First-principles data

[RPBE//r²SCAN+rVV10] non-passivated silicon(111)-(2×2) bearing adatoms and rest atoms, etch step CF4(g) → CF3 (on 1 Si) + F (on 1 Si), with the surface's Si-Si parted (CF4 breaking its C-F bond), 1.54 nm^2 surface supercell (remark: not checked against measurements): adsorption energy before reaction (negative if bound) = 0.13 eV, energy of the product relative to the separated reactants = -1.41 eV, reaction energy of the same dissociation from separated reactants to the lowest-energy product found (bonding may differ from the equation) = -2.40 eV
[ωB97M-V//r²SCAN+rVV10] Ge(100) (2×1) surface with two H per dimer, one on each dimer atom, reaction Ge-H* + SiH2Cl2 → Ge-SiH2Cl* + HCl (ligand exchange on a hydrogen-ended surface), periodic surface cell, 1.28 nm² (remark: not checked against measurements): adsorption energy before reaction (negative if bound) = -0.37 eV, overall reaction energy, from separated reactants to separated products = 0.51 eV, product-complex energy relative to the separated reactants (products adsorbed, not yet desorbed) = 0.24 eV, product desorption energy = 0.27 eV
[rev-vdW-DF2//r²SCAN+rVV10] α-cristobalite SiO2(101) with 4.9 single silanols per nm², etch step (*O)3SiF + Cl2(g) → (*O)2SiClF + *OCl (Cl2 breaking the Si-O back bond), 1.63 nm² cell (remark: not checked against measurements): reactant adsorption energy (negative if bound) = -0.36 eV, energy change on forming the product from the separated reactants = 1.93 eV, ΔE_r for the best of the sites examined (separated reactants to product) = 1.72 eV
[r²SCAN+rVV10] β-Si3N4(0001) terminated with 6.0 NH2 and 6.0 NH groups per nm², reaction N-H* + Cu(acac)2 → N-Cu(acac)* + Hacac (first ligand exchange), periodic surface cell, 1.50 nm² (remark: not checked against measurements): adsorption energy before reaction (negative if bound) = -1.08 eV, overall reaction energy, from separated reactants to separated products = 0.53 eV, ΔE_rxn from the separated reactants to the separated products, at the most favourable site found = 0.07 eV, product-complex energy relative to the separated reactants (products adsorbed, not yet desorbed) = -0.14 eV, product desorption energy = 0.67 eV